First-principles data

hybrid DFT (HSE06) gives InGaAsSb in R3m a mean density of states in a window of roughly ±0.2 eV centred on EF of 0.030 states/eV per atom.